First-principles data

Compound & Symmetry & Theory & Remark & Long-time d-shell moment in the paramagnet (maximum over sites) [μ_B] & Instantaneous d-shell moment (maximum over sites) [μ_B] \\
\hline
L10 PtFe & P4/mmm & PBEsol+DMFT & not the ground state & 2.533 & 2.783 \\